r2SCAN run on monoclinic SrHOI (C2/m), strontium-site rubidium, 1 of 8 replaced (remark: doubtful) finished: total magnetic moment per cell = 0.333 μ_B, largest single-site spin moment (m_max) = 0.117 μ_B
r2SCAN+D3(BJ)-ATM run on hexagonal ThCd2(11-20) surface (P6/mmm), 10.0 Å thick layer finished: γ_surf = 1.15 J/m2